1. CaMo6Te8 (space group R-3): r2SCAN+rVV10 calculated density 7.28 g/cc, E_coh 4.35 eV atom⁻¹, total DOS at the Fermi energy 0.46 per eV per atom
2. skutterudite Sn₃Ir₂Te₃: r²SCAN calculated density 8.97 g/cc, E_compound − E_competing phases -87 meV/atom, E_coh 4.31 eV atom⁻¹